DFT results

crystal  symmetry  case  theory  remark  result
the reaction TiBr4(g) + Si3H8(g) → TiSi(s) + 2 SiBr2(g) + 4 H2(g)  -  -  ωB97M(2) with measured sublimation enthalpies and rev-vdW-DF2's formation energy of the solid  the same calculation in ωB97M-V missed its lab check  ΔH(298 K) of reaction 2.22 eV
the aqueous cleavage of the Ga-O bond of Ga(OH)2(H2O)-OZn(OH)(H2O)2 (a cluster model of an oxide of In, Ga, Zn or Sn, such as IGZO or ITO) by oxalic acid  -  3 further explicit waters, etchant at 1 mol/L, a path on which the metal first binds the new group  LC-ωPBE-D3(BJ)/SMD//B3LYP-D4  this method missed its lab check; includes the metal's uptake of water; the metal may hold too few waters; forms with a further bridge, which can be much lower, were left out  G_rel of the reactant complex (RC) at 25 °C, with the infinitely separated reactants set to zero -39.2 kJ mol⁻¹; G(first intermediate) − G(separated reactants) at 25 °C (intermediate with the bond intact and a new non-water group on the metal) -45.8 kJ mol⁻¹; Gibbs free energy of the second intermediate (bond intact, new non-water ligand on the metal) relative to the separated reactants at 25 °C -66.7 kJ mol⁻¹; Gibbs energy ΔG at 25 °C of the third intermediate referenced to the separated reactants (uncleaved bond, new ligand other than water at the metal centre) -36.7 kJ mol⁻¹; Gibbs free energy of the product complex relative to the separated reactants at 25 °C -43.5 kJ mol⁻¹
w-AlN:Sc with Sc at 8.33% of cation sites  -  (0001) film at +1% biaxial strain, one quasi-random Al44Sc4N48 cell  r2SCAN meta-GGA  the same calculation in r2SCAN+rVV10 missed its lab check  kt^2 11.8 %
RuF₃ adsorbate on Al-terminated RuAl(100) bearing 11.2 F atoms nm⁻²  -  1.07 nm² cell  r2SCAN+rVV10//rev-vdW-DF2  the same calculation in rev-vdW-DF2 missed its lab check on clean surfaces; the surface itself rearranges; the layer rearranges into a higher form than its reference, and a lower one may exist; an adsorbed state may be short-lived  ΔE_ads relative to the clean surface (positive = weaker adsorption) 2.48 eV
polar orthorhombic (Pca21) ZrO2 with Ge on 6.25% of the cation sites  -  (001) film at -2% biaxial strain, one quasi-random Zr30Ge2O64 cell  HSE06 on r2SCAN+rVV10 geometries  not checked against measurements  theoretical band gap (counting any defect levels) 5.4 eV
CuAu-I ordered In₀.₅Ga₀.₅As  No. 115  oxygen dopant on an arsenic site, In and Ga in alternate (001) planes (the real alloy is mostly random), charge +1  r2SCAN meta-GGA  such values missed their lab check; one k-point can split like atoms by about 0.3 eV  initial-state As 3d core-level binding energy shift relative to the pristine crystal for an atom 3.6 Å from the defect center 0.09 eV; As 3d core-electron binding energy shift ΔCEBE referenced to defect-free bulk (initial-state model, mean of 2 atoms at a distance of 3.8 Å from the defect centre) 0.21 eV; As 3d core-electron binding energy shift ΔCEBE referenced to defect-free bulk (initial-state model, mean of 2 atoms at a distance of 3.9 Å from the defect centre) 0.15 eV; As 3d core-electron binding energy shift ΔCEBE referenced to defect-free bulk (initial-state model, mean of 2 atoms at a distance of 4.1 Å from the defect centre) 0.29 eV; As 3d core-electron binding energy shift ΔCEBE referenced to defect-free bulk (initial-state model, mean of 2 atoms at a distance of 4.3 Å from the defect centre) 0.26 eV; As 3d core-electron binding energy shift ΔCEBE referenced to defect-free bulk (initial-state model, mean of 2 atoms at a distance of 4.6 Å from the defect centre) 0.36 eV
the aqueous cleavage of the Ga-Sb bond of GaCl2(H2O)-SbH2 (a cluster model of GaSb) by HCl  -  3 further explicit waters, etchant at 1 mol/L, its parts already together, a path on which the metal first binds the new group  r2SCAN-D4/SMD//B3LYP-D4  this method missed its lab check; the change with temperature is unreliable; the metal has fewer neighbors than in many solids, so may react far more easily than its film; the metal may hold too few waters; ωB97M-V's barriers on metals are below measured ones  log10 of the per-bond transition state theory rate in s⁻¹ at 80 °C with 1 M preformed etchant complex 2.8
Sn-O bond-breaking reaction in aqueous etching of Sn silicate by the F⁻ ion (cluster model Sn(OH)₃-OSi(OH)₃)  -  3 further explicit waters, etchant at 1 mol/L, a path on which the metal first binds the new group  PBE0-D3(BJ)/SMD//B3LYP-D4  this method missed its lab check; includes the metal's uptake of water; the metal may hold too few waters; forms with a further bridge, which can be much lower, were left out  Gibbs free energy of the product complex relative to the separated reactants at 25 °C -44.4 kJ mol⁻¹
V–Os pair (neutral atoms, isolated)  -  lowest electronic state found, relative to the separate atoms  scalar-relativistic MP2  not checked against measurements  E_int at R = 0.35 Å 6489.2 eV; E_int at R = 0.4 Å 4418.8 eV; E_int at R = 0.45 Å 3084.7 eV; E_int at R = 0.5 Å 2213.0 eV; E_int at R = 0.6 Å 1206.6 eV; E_int at R = 0.7 Å 670.2 eV
S at the [1-10]-tilt Σ11 (113) symmetric grain boundary in fcc Ir  -  substituting for Ir, 2.72 solute atoms per nm²  r2SCAN meta-GGA  -  minimum S-Ir internuclear distance 2.30 Å; Bader partial charge on the S solute -0.23 e; segregation-induced normal expansion of the grain boundary, relative to the undecorated boundary 0.02 Å
an O vacancy in amorphous In-Ga-Zn oxide (In:Ga:Zn = 2:1:2)  -  161-atom sample no. 1  HSE06 hybrid DFT  a learned potential made the glass; not checked against measurements; the RPA puts such levels lower in energy  depth of the thermodynamic transition level ε(+2/0) below the CBM, using the most stable site for each charge -0.48 eV
amorphous gallium-zinc oxide (1:1 Ga:Zn)  -  Zn atom (neighbours O at 1.88, 1.98 and 2.01 Å; H at 1.61 Å; nearest metal Zn at 3.15 Å; 1.61 Å from the defect) at an O vacancy holding one H (charge +1; as H on metal; the missing O was bonded to 1 Ga and 3 Zn; nearest metals Zn at 1.7 Å, Zn at 1.8 Å, Zn at 2.6 Å, Ga at 3.2 Å and Ga at 3.2 Å)  HSE06 on r2SCAN geometries  such values missed their lab check; a learned potential made the glass; includes a lasting rearrangement of the glass  ⁶⁷Zn quadrupole coupling constant (C_Q) 23.6 MHz; EFG tensor asymmetry 0.45
Ru–In pair (neutral atoms, isolated)  -  lowest electronic state found, the interaction energy over the bare nuclei's repulsion  scalar-relativistic r2SCAN  not checked against measurements  ratio of the interatomic potential to the unscreened nuclear Coulomb repulsion at 2.4 Å -0.000140
C on O's site in a stack of amorphous SiO2 between Ru(0001) electrodes with 1.1 more O per nm²  -  1.1 Å from the electrode's outer plane at interface 1, at a site bonded to 1 Ru + 1 Si, 10.5×10¹³ per cm²  LAK  one site in one model; the defect moves or rebonds away from this site; not checked against measurements  formation energy at the electrode Fermi level, referenced to graphite and molecular O₂ 3.55 eV
Ar–Ca pair (neutral atoms, isolated)  -  lowest electronic state found, relative to the separate atoms  scalar-relativistic CCSD(T)  not checked against measurements  E_int at R = 0.2 Å 7099.8 eV; E_int at R = 0.25 Å 4566.2 eV; E_int at R = 0.3 Å 3076.2 eV; E_int at R = 0.35 Å 2110.8 eV; E_int at R = 0.4 Å 1501.5 eV; E_int at R = 0.45 Å 1105.5 eV
an isolated pair of neutral B and Sn atoms  -  lowest electronic state found, head-on collision, by centre-of-mass energy  scalar-relativistic ωB97M-V  not checked against measurements  r_min at 1 eV 1.643 Å; r_min at 3 eV 1.545 Å; r_min at 10 eV 1.350 Å; r_min at 30 eV 1.106 Å; r_min at 100 eV 0.829 Å; r_min at 300 eV 0.612 Å
amorphous Al₂O₃ surface at a coverage of 7.2 OH per nm²  -  C atom (bonded to 3 H and Al; one of 2 alike) of intact adsorbed AlHMe2, coverage 0.90 per nm²  r2SCAN ΔSCF on r2SCAN+rVV10 geometries  not checked against measurements; one small patch, and a learned potential made the glass; the surface is metastable, as it has a lower form; a bond of the surface opens  core-level C 1s binding-energy shift (relative to C bonded to 3 H and Al in gaseous AlHMe2) -1.44 eV; initial-state part of the C 1s shift (relative to C bonded to 3 H and Al in gaseous AlHMe2) -0.61 eV; final-state (screening) part of the C 1s shift (relative to C bonded to 3 H and Al in gaseous AlHMe2) -0.83 eV
Mo(OH)Cl₄/Mo(111)  -  -  rev-vdW-DF2  some starts fell apart, so it may be short-lived  q_ads (Bader) -1.83 e; work function change upon adsorption at one adsorbate per 1.2 nm² 0.57 eV; highest adsorbate normal-mode frequency (harmonic approximation) 3595 cm⁻¹
GaP(001)-(2×2), H-covered  -  reaction InCH3(g) + H* → InH(CH3)* (insertion in a surface bond) at a surface P atom, one H on each dimer, 1.18 nm² cell  ωB97M-V//r2SCAN+rVV10  not checked against measurements  binding energy before reaction (negative if bound) -0.63 eV; reaction energy relative to the separated reactants -1.16 eV
Al  Fm-3m  Ti-N pair (Ti on Al's site and interstitial N), 108-site supercell, 1.92 Å apart, sharing 3 host neighbours, N beside 3 Al  RPBE on rescaled r2SCAN geometries  not checked against measurements; takes r2SCAN's k-mesh correction, which is too large for this functional; the interaction reaches far, so further shells and periodic images may matter  pair binding energy (positive when binding is favorable) -0.120 eV
reaction 1/2 [RhCl(PF3)2]2(g) + 1/4 [AlH(CH3)2]2(g) → Rh(s) + 1/2 Al(CH3)Cl2(g) + 2 PF3(g) + 1/2 CH4(g)  -  -  r2SCAN+rVV10//rev-vdW-DF2  this method missed its lab check, putting depositions too far uphill  reaction energy without zero-point or thermal corrections 0.31 eV; reaction free energy at 200 °C with each gas at 1 bar -1.48 eV; reaction free energy at 300 °C with each gas at 1 bar -1.83 eV; reaction free energy at 400 °C with each gas at 1 bar -2.16 eV
wurtzite AlN  -  molybdenum dopant on an aluminum site, charge +3, no free-carrier scattering, 1e20 defects/cm³  r2SCAN + T-matrix and Boltzmann transport  this method missed its lab check on dopants that give free carriers  average phonon-defect scattering rate at 2 THz due to the mass difference only 0.95 ns⁻¹; average phonon-defect scattering rate at 3 THz due to the mass difference only 7.3 ns⁻¹; average phonon-defect scattering rate at 4 THz due to the mass difference only 49 ns⁻¹; average phonon-defect scattering rate at 6 THz due to the mass difference only 190 ns⁻¹; average phonon-defect scattering rate at 8 THz due to the mass difference only 59 ns⁻¹; average phonon-defect scattering rate at 12 THz due to the mass difference only 64 ns⁻¹
loss of one H atom from adsorbed Si₂H₆ to the surface, forming SiH₃SiH₂* and H*, on Si-terminated WSi₂(112) in the tetragonal phase  -  -  harmonic transition-state theory on r2SCAN+rVV10//rev-vdW-DF2  the same calculation in rev-vdW-DF2 missed its lab check on barriers  200 °C forward rate constant, log10(k/s⁻¹) 9.5; 300 °C forward rate constant, log10(k/s⁻¹) 9.9; 400 °C forward rate constant, log10(k/s⁻¹) 10.2; log10 of the reverse reaction rate per site in s⁻¹ at unit coverages and 300 °C -1.9; log₁₀ of the surface reaction probability per collision from the gas phase at 300 °C -2.2
monoclinic (P21/c) HfO2 with In on 3.12% of the cation sites and Ta on 3.12% of the cation sites  -  stress-free, one quasi-random Hf30InTaO64 cell  r2SCAN+rVV10  not checked against measurements  energy referenced to the polar Pca21 structure -41.4 meV per formula unit